We ran DFT (r2SCAN) on Ag3IrCl2F6 [C2/m] and found that its mean Bader basin volume (Ag) is 19.4 Å³, its mean Bader basin volume (Ir) is 11.7 Å³, its mean Bader basin volume (Cl) is 25.8 Å³ and its mean Bader basin volume (F) is 13.4 Å³.
We ran r2SCAN+rVV10 on Rb2LiLuSb2 [Ibam, #72] and found that its formation energy is -0.84 eV/atom.
We ran r2SCAN with spin–orbit coupling on C11H11F2NO3 [P21, #4] and found that its valence spin splitting is 0.00 meV and its conduction spin splitting is 0.00 meV.
We ran r2SCAN+rVV10 on Y2SnAs [R-3m, #166] and found that its states at Fermi level with spin-orbit coupling is 0.33 per eV per atom.